compound & symmetry & case & theory & remark & defect formation energy [eV] \\
\hline
VS$_2$N$_3$Cl$_2$ & No. 2 & neutral N-site vacancy (v$_{\mathrm{N}}$) (next to 2 S), 32-atom cell, from the pure elements & r²SCAN & doubtful: it includes the strain energy of another functional's geometry & -0.41 \\
LaRuRhAs2 & I-4m2 & neutral H interstitial, 25-atom cell, from the pure elements & r²SCAN & - & 0.40 \\